Simulation summary

Within SevenNet-0 (machine-learned potential), Te_Ru in C54 Al2Ru (substituted fraction x = 1/8) is found to have a substitutional energy of 3.43 eV.
A two-dimensional (2D) nanosheet of W2Ta2S7Se (space group Cm, monoclinic) (1-layer) was studied in rVV10, where its energy of cleavage equals 0.46 J m-2.
A (100) slab of Ti4CO5 (space group C2/m, monoclinic) (12.2 Å thick layer) was studied in HISS (remark: doubtful: it includes the strain energy of another functional's geometry), where its surface formation energy equals 0.75 J m-2.
1T-vanadium disulfide was studied in HSE06+D3(BJ), where its DOS near E_F (about ±0.4 eV) equals 0.058 states/eV per atom, its spin polarization ratio near the Fermi energy equals 40.66 % and its maximum site-projected spin moment equals 1.137 μ_B.
Within PBEsol+D3, Cd_In (site 1 of 4) in Ga4In4P7As (space group Cm, monoclinic) (substituted fraction x = 1/12) is found to have a calculated maximum bandgap in the neighbourhood of the Fermi energy of 0.575 eV and a calculated electronic gap between occupied and empty levels of 0.000 eV.
Ti_V (site 1 of 2) in Mo3V4 (space group R-3m, rhombohedral) (substituted fraction x = 1/16) was studied in SevenNet-0 (machine-learned potential), where its substitutional energy equals -0.04 eV.
A (100) slab of iron(II) sulfate (FeSO4) (space group Pmn21, orthorhombic) (5.9 Å thick layer) was studied in DFT (PBEsol) (remark: not the ground state), where its EA equals 4.99 eV.
La4Si3 (space group I-43d, cubic) was studied in r2SCAN meta-GGA, where its a-axis length equals 9.347 Å.
Within DFT (PBEsol), Cl_S (site 3 of 3) in AlTiLa3S7 (space group P63, hexagonal) (substituted fraction x = 1/14) is found to have a DOS near E_F (about ±0.4 eV) of 0.334 states/eV per atom, a spin polarization ratio near the Fermi energy of 14.67 %, a total magnetic moment per cell of 3.792 μ_B and a maximum site-projected spin moment of 0.961 μ_B.
Within r2SCAN+D3(BJ), AgSrGe3 (space group I4mm, tetragonal) is found to have a DOS near E_F (about ±0.2 eV) of 0.242 states/eV per atom.
A (100) slab of SnAu9 (space group C2/m, monoclinic) (4.7 Å thick layer) was studied in DFT (PBEsol), where its surface formation energy equals 1.11 J m-2.
Within DFT-LDA, S_Se (q = 0) in a sheet of Sn3S4Se2 (36-atom supercell) (remark: doubtful) is found to have an ionization potential of 6.54 eV.
MgHg2SSe2 (space group Cmc21) was studied in r2SCAN+SOC, where its calculated lowest direct bandgap equals 0.725 eV.
Se substituting for S (site 2 of 3) in InGaS3 (space group P61) (1 in 18) was studied in HSE06 hybrid DFT, where its substitutional energy equals 0.14 eV.
A neutral Nb vacancy (site 4 of 4) in TaNb2P3 (space group Cm) (48-atom cell, from the pure elements) was studied in PET-OMat-S (machine-learned potential), where its formation energy equals 3.76 eV.
A (11-20) slab of SnZnNb4C2 (space group P-6m2, hexagonal) (4.8 Å thick layer) was studied in PET-MAD-S 1.6 (machine-learned potential), where its surface formation energy equals 2.30 J m-2.
Within r2SCAN0, Al6GaIn11As18 (space group P1, triclinic) is found to have a calculated maximum bandgap in the neighbourhood of the Fermi energy of 1.973 eV and a calculated electronic gap between occupied and empty levels of 1.973 eV.
V_Zn (q = 0) (site 2 of 2) in Zn2HgMg3Te6 (space group P3m1, trigonal) (36-site supercell, all Δμ = 0 relative to the elemental phases) was studied in DFT (PBEsol), where its formation energy equals 2.58 eV.
Zn4Au4La2MgLi (space group C2/m, monoclinic) was studied in r2SCAN meta-GGA, where its crystal density equals 9.335 g/cm³, its average nearest-neighbor distance equals 2.753 Å, its a-axis length equals 15.81 Å, its b-axis lattice constant equals 4.499 Å, its lattice constant c equals 7.804 Å and its conventional unit cell angle β equals 119.5 degrees.
Within r2SCAN meta-GGA, V_Al (q = 0) (site 2 of 2) in AlB2N3 (space group Pm, monoclinic) (48-atom supercell) is found to have a total magnetic moment per cell of 1 μ_B and a maximum site-projected spin moment of 0.283 μ_B.
A (001) slab of niobium dioxide (NbO2) (space group P21/c, monoclinic) (7.6 Å thick layer) was studied in HSE06 hybrid DFT (remark: doubtful: this k-mesh is coarse for a metal), where its vacuum work function equals 4.90 eV.
Within r2SCAN+D3(BJ), Y2GeMoO8 (space group I-4, tetragonal) is found to have a relative permittivity ε_r (electronic contribution, averaged over directions) of 4.374 and a directionally averaged long-wavelength refractive index of 2.091.
Ge_Si (4-fold site) in InPt4La2Si3 (space group C222, orthorhombic) (substituted fraction x = 1/9) was studied in r2SCAN meta-GGA, where its DOS near E_F (about ±0.4 eV) equals 0.470 states/eV per atom.
V_Pd (q = 0) in GaCuPdO4 (space group Imma, orthorhombic) (28-atom supercell) was studied in PBEsol+SOC (remark: doubtful: the run may have ended in a false, metastable or unconverged electronic or spin state), where its total magnetic moment per cell equals 0.011 μ_B and its maximum site-projected spin moment equals 0.026 μ_B.
Se substituting for O in ScOF (space group P41212) (1 in 16) was studied in DFT-LDA (remark: doubtful: it includes the strain energy of another functional's geometry), where its substitutional energy equals 5.49 eV.
V_Cu (q = 0) (8-fold site) in Cu5Mg (space group P6/mmm, hexagonal) (36-atom supercell) was studied in TM, where its DOS near E_F (about ±0.4 eV) equals 0.351 states/eV per atom.
Within r2SCAN meta-GGA, a (101) slab of CuAg4La5 (space group P4/mmm, tetragonal) (7.2 Å thick layer) is found to have a surface formation energy of 0.93 J m-2.
A (010) slab of cementite-type Cr3C (6.6 Å thick layer) was studied in PET-OMat-S (machine-learned potential), where its surface formation energy equals 3.21 J m-2.
Bi3Zr4Y4Sb (space group Amm2, orthorhombic) was studied in PET-OMat-S (machine-learned potential), where its ΔE_f equals -0.63 eV atom⁻¹.
Pd8Si2P (space group C2/m, monoclinic) was studied in DFT (PBEsol), where its ΔE_f equals -0.62 eV atom⁻¹.
Cd substituting for Mn in Heusler MnCo2Si (space group Fm-3m) (25% Cd) was studied in PBEsol+DMFT, where its largest long-lived d-shell local moment in the paramagnetic state equals 3.209 μ_B and its largest unscreened (instantaneous) d-shell local moment equals 3.428 μ_B.
Within HSE06 hybrid DFT, Au_Cd (site 1 of 3) in Cd3MgS4 (space group P3m1, trigonal) (substituted fraction x = 1/12) (remark: doubtful: a missing or small moment may come from starting with too little spin, or none) is found to have a calculated maximum bandgap in the neighbourhood of the Fermi energy of 1.856 eV, a calculated electronic gap between occupied and empty levels of 0.000 eV, a total magnetic moment per cell of 0.000 μ_B and a maximum site-projected spin moment of 0.000 μ_B.